compound, system, method, remark, result
"Si(100)-(2×1):H, one H per surface dimer atom", "reaction Si-H* + BCl3 → Si-BCl2* + HCl (ligand exchange on a hydrogen-ended surface), 1.18 nm² cell", r2SCAN+rVV10, -, "ZPE correction to the activation barrier, relative to the adsorbed state -0.07 eV; difference in zero-point energy between the transition state and the separated reactants -0.06 eV; ZPE contribution to the adsorption energy of the precursor state before reaction 0.01 eV; zero-point correction to ΔE_rxn, from the separated reactants to the separated products -0.05 eV"
a-InGaZnO₄ with 6.9 OH/nm², "etch step *Ga + *OH + HF(g) + NH3(g) → *Ga-F + H2O(g) + NH3(g) (HF turning OH into H2O, with NH3 as the proton's relay, with its F going to Ga), 1.16 nm² cell", r2SCAN+rVV10, "one patch of a glass that a learned potential made; the saddle covers only a later part of the step; the surface is metastable, as it has a lower form", "change in activation energy on including zero-point energy, with the barrier taken from the path's initial configuration -0.10 eV; ΔZPE‡ (separated reactants → TS) 0.16 eV"
"2×1-reconstructed Si₀.₅Ge₀.₅(100) surface, one H per dimer atom", "etch step (*Ge)(*GeH)(*Si)SiH + H2O(g) + H2O(g) → (*Ge)(*GeH)(*Si)Si(OH) + H2(g) + H2O(g) (H2O replacing H, with a second H2O as the proton's relay), at a site where one Si atom starts bonded to H at 1.49, Si at 2.36, Ge at 2.40, Ge at 2.45 Å, 1.22 nm² cell", r2SCAN+rVV10, one random arrangement of the alloy, ZPE correction to the activation energy from the adsorbed state -0.06 eV; ΔZPE‡ (separated reactants → TS) 0.08 eV; zero-point energy correction to the co-adsorption energy of the reactant pair before reaction 0.14 eV; change in zero-point energy from the separated reactants to the separated products -0.14 eV
amorphous Si₃N₄ surface terminated with 4.3 NH₂ and 4.3 NH per nm², "etch step (*N)2SiF2 + H2O(g) → (*N)SiF2(OH) + *NH (H2O breaking the Si-N back bond; once the site has reacted with 1 HF), at the Si that starts bonded to F at 1.59, F at 1.60, N at 1.72 and N at 1.73 Å, whose 1.72 Å bond breaks, 1.16 nm² cell", r2SCAN+rVV10, "one patch of a glass that a learned potential made; one site of one small amorphous model; the surface is metastable, as it has a lower form", zero-point energy correction to the barrier relative to the adsorbed reactant -0.09 eV; zero-point correction to the barrier measured from the separated reactants 0.00 eV; zero-point contribution to the adsorption energy of the reactant 0.09 eV
amorphous Ta2O5 with 4.7 OH per nm², "reaction O-H* + AlEt3 → O-AlEt2* + C2H6 (first ligand exchange), 1.27 nm² cell", r2SCAN+rVV10, one patch of a glass that a learned potential made, "ZPE correction to the activation barrier, relative to the adsorbed state -0.05 eV; difference in zero-point energy between the transition state and the separated reactants -0.05 eV; ZPE contribution to the adsorption energy of the precursor state before reaction 0.00 eV; zero-point correction to ΔE_rxn, from the separated reactants to the separated products 0.03 eV"
"bare Ge(111), with adatoms and rest atoms (2×2)", "etch step NF3(g) → F (on 1 Ge) + NF2 (near the surface, with no covalent bond to it) (NF3 breaking its N-F bond), 1.66 nm² cell", r2SCAN+rVV10, -, ZPE correction to the activation energy from the adsorbed state -0.05 eV; ΔZPE‡ (separated reactants → TS) -0.04 eV; zero-point energy contribution to the adsorption energy prior to reaction 0.01 eV
unpassivated Ir(111) surface, "reaction WF5* → WF4* + F* (further dissociation; following WF6 → WF5* + F*; the grafted W is bonded to three Ir of the surface), 1.02 nm² cell", r2SCAN+rVV10, -, ZPE correction to E_a (initial state of the path as reference) 0.00 eV; ΔZPE of reaction 0.01 eV
"stepped 4H-SiC(0001) surface with bilayer steps, H-terminated except at the reaction site", "reaction H2O(g) → OH* + H* (dissociative adsorption; OH goes to the Si atom and H to the C atom) at an atom of a step's edge and a top atom bonded to it (bare C and bare Si), 2.62 nm² cell", r2SCAN+rVV10, -, "ZPE correction to the activation barrier, relative to the adsorbed state -0.11 eV; difference in zero-point energy between the transition state and the separated reactants 0.02 eV; ZPE contribution to the adsorption energy of the precursor state before reaction 0.13 eV; difference in zero-point energy between the product and the separated reactants (product minus reactants) 0.11 eV"
bare TiO₂ anatase (001), "etch step CF4(g) → CF3 (on 1 O and 1 Ti) + F (on 1 Ti) (CF4 breaking its C-F bond), 1.28 nm² cell", r2SCAN+rVV10, the saddle covers only a later part of the step, ZPE correction to the activation energy from the adsorbed state -0.02 eV; ΔZPE‡ (separated reactants → TS) 0.00 eV
amorphous SiO2 with 4.1 OH per nm², "reaction O-H* + SiMe3(OEt) → O-SiMe2(OEt)* + CH4 (first ligand exchange), 1.45 nm² cell", r2SCAN+rVV10, one patch of a glass that a learned potential made; the saddle covers only part of the step, "ZPE correction to the activation barrier, relative to the adsorbed state -0.08 eV; difference in zero-point energy between the transition state and the separated reactants -0.08 eV"
"Si(001)-(2×1)-Cl surface, one P atom located just below the surface reaction site", "reaction H2(g) + Cl* → H* + HCl(g) (exchange with a surface group; the two bonds swap partners) at a surface Si atom, 2.36 nm² cell", r2SCAN+rVV10, -, "ZPE correction to the activation barrier, relative to the adsorbed state 0.04 eV; difference in zero-point energy between the transition state and the separated reactants 0.07 eV; ZPE contribution to the adsorption energy of the precursor state before reaction 0.03 eV; zero-point correction to ΔE_rxn, from the separated reactants to the separated products 0.08 eV"
clean monoclinic HfO₂(001) surface, "etch step (*Cl)3(*O)(*OH)HfCl → the surface without it + HfCl4(g) (HfCl4 leaving; once the site has reacted with 4 HCl), 1.06 nm² cell", r2SCAN+rVV10, "it's only for a move to another site; the saddle may be that of another motion; the surface is metastable, as it has a lower form", zero-point correction to the activation barrier (from an intermediate) 0.00 eV